With HSEsol, we obtain for AgCr3Se8 (#12) (FM) a net spin moment of 0.30 μ_B/atom. Calculations on MnCuRb2Cl6 (#164) with revTPSS yield a net spin moment of 0.50 μ_B/atom.